Calculated properties

DD-RSH-CAM gives substitutional Zn on the Nb site in ferroelectric lithium niobate (remark: this charge state isn't settled) a distance from the Zn atom to its nearest neighbour, O (charge -4) of 2.00 Å, a displacement of the Zn atom from the lattice site (charge -4) of 0.01 Å, a distance from the Zn atom to its nearest neighbour, O (charge -5) of 2.00 Å and a displacement of the Zn atom from the lattice site (charge -5) of 0.02 Å.
DFT-r2SCAN predicts that substitutional Zn on the Si site in alpha-quartz silica (remark: this charge state isn't settled) has a distance from the Zn atom to its nearest neighbour, O (charge +3) of 1.86 Å, a displacement of the Zn atom from the lattice site (charge +3) of 2.24 Å, a distance from the Zn atom to its nearest neighbour, O (charge +2) of 1.83 Å, a displacement of the Zn atom from the lattice site (charge +2) of 2.02 Å, a distance from the Zn atom to its nearest neighbour, O (charge 0) of 1.83 Å and a displacement of the Zn atom from the lattice site (charge 0) of 0.14 Å.
DFT-r2SCAN predicts that a Zn interstitial in cubic yttrium oxide (remark: the guest may have taken a host atom's site) has a distance from the Zn atom to its nearest neighbour, O (charge -2) of 2.35 Å.
DFT-HSE06 gives substitutional Zn on the Zr site in HZO (HfZrO₄) (space group Cmmm) a distance from the Zn atom to its nearest neighbour, O (charge +3) of 1.86 Å, a displacement of the Zn atom from the lattice site (charge +3) of 1.48 Å, a distance from the Zn atom to its nearest neighbour, O (charge +2) of 1.88 Å, a displacement of the Zn atom from the lattice site (charge +2) of 1.20 Å, a distance from the Zn atom to its nearest neighbour, O (charge -2) of 2.11 Å and a displacement of the Zn atom from the lattice site (charge -2) of 0.02 Å.
DFT-r2SCAN gives substitutional Zn on the Y site in rhombohedral yttrium oxyfluoride (remark: this charge state isn't settled) a distance from the Zn atom to its nearest neighbour, O (charge +2) of 2.00 Å and a displacement of the Zn atom from the lattice site (charge +2) of 0.62 Å.
DD-RSH-CAM gives substitutional Zn on the Pb site in PZT 50/50 (Pb₂ZrTiO₆) (space group R3m) (on the 3a site with 9 O neighbours at a mean 2.77 Å) (remark: this charge state isn't settled) a distance from the Zn atom to its nearest neighbour, O (charge +2) of 2.02 Å, a displacement of the Zn atom from the lattice site (charge +2) of 0.68 Å, a distance from the Zn atom to its nearest neighbour, O (charge 0) of 2.00 Å, a displacement of the Zn atom from the lattice site (charge 0) of 1.24 Å, a distance from the Zn atom to its nearest neighbour, O (charge -2) of 2.82 Å and a displacement of the Zn atom from the lattice site (charge -2) of 0.28 Å.
DD-RSH-CAM predicts that substitutional Zn on the Ba site in tetragonal barium titanate (remark: the perfect host is probably unstable at 0 K) has a distance from the Zn atom to its nearest neighbour, O (charge +4) of 1.96 Å, a displacement of the Zn atom from the lattice site (charge +4) of 0.96 Å, a distance from the Zn atom to its nearest neighbour, O (charge +3) of 2.01 Å, a displacement of the Zn atom from the lattice site (charge +3) of 1.11 Å, a distance from the Zn atom to its nearest neighbour, O (charge 0) of 2.02 Å and a displacement of the Zn atom from the lattice site (charge 0) of 1.18 Å.